## bare TiN(100), surface N atom (bonded to 5 Ti, and to Mo of the adsorbate; level with the adsorbate-free surface's top heavy atom) beside intact adsorbed MoOCl4, coverage 0.86 per nm²
RPBE ΔSCF on r2SCAN+rVV10 geometries results
remark: its lab check passed, but had no case like this; partly dissociated, with a bond stretched by over 18%; may be in another magnetic state
binding energy of the N 1s photoemission line (zero at the Fermi level, calibrated using one measured line): 397.16 eV
N 1s BE shift from the substrate signal: -0.06 eV

## clean (100) surface of silicon with p(2×2) ordering of buckled dimers, N atom (bonded to 2 C and Ta) of intact adsorbed Ta(NtBu)(NEt2)3, at a coverage of 0.42/nm²
r2SCAN ΔSCF on r2SCAN+rVV10 geometries results
remark: its lab check passed, but had no case like this; at best metastable, as a reacted form is lower
E$_B$(N 1s) (adsorbate-free surface E$_{vac}$ = 0, calibrated to one experimental line): 403.31 eV

## amorphous Si$_3$N$_4$ (F: 4.3 nm⁻², NH: 4.3 nm⁻²), surface N atom (bonded to H and 2 Si, and to Al of the adsorbate; 0.8 Å below the adsorbate-free surface's top heavy atom) beside intact adsorbed AlCl3, at a coverage of 0.86/nm²
r2SCAN ΔSCF on r2SCAN+rVV10 geometries results
remark: its lab check passed, but had no case like this; one small patch, and a learned potential made the glass; the surface is metastable, as it has a lower form
E$_B$(N 1s) (adsorbate-free surface E$_{vac}$ = 0, calibrated to one experimental line): 403.95 eV
N 1s BE shift from the substrate signal: 1.13 eV
initial-state contribution to the N 1s core-level shift relative to the substrate peak: 0.87 eV
final-state contribution to the N 1s core-level shift relative to the substrate peak: 0.26 eV

## amorphous HfO2 with 6.7 OH per nm², N atom (bonded to 2 C and Mo; one of 2 alike) of intact adsorbed Mo(NMe2)4, coverage 0.84 per nm²
r2SCAN ΔSCF on r2SCAN+rVV10 geometries results
remark: its lab check passed, but had no case like this; one small patch, and a learned potential made the glass; a lower magnetic state wasn't used; at best metastable, as a reacted form is lower
E$_B$(N 1s) (adsorbate-free surface E$_{vac}$ = 0, calibrated to one experimental line): 402.51 eV

## amorphous SiO2 with 4.1 F per nm², N atom (bonded to 3 H, and to Si of the surface; donating an H bond to F) of intact adsorbed NH3, coverage 0.69 per nm²
HSE06 ΔSCF on r2SCAN+rVV10 geometries results
remark: its lab check passed, but had no case like this; one small patch, and a learned potential made the glass; the surface is metastable, as it has a lower form
E$_B$(N 1s) (adsorbate-free surface E$_{vac}$ = 0, calibrated to one experimental line): 407.42 eV